| compound | space group | system | theory | remark | net magnetic moment [μB/atom] |
|---|---|---|---|---|---|
| NiIrCo2 | F222 | - | GGA-PBEsol | doubtful: it relaxed to a cell whose proportions differ from the given one's by over 8% | 0.98 |
| ordered Sn0.5Ge0.5MoO4 | Imm2 | - | TASK | not the ground state | 0.33 |
| CaRuO4F | C2/m | - | AM05 | - | 0.15 |
| CaMgVI6 | P312 | +1% biaxial strain in the (0001) plane | r2SCAN+rVV10 | - | 0.33 |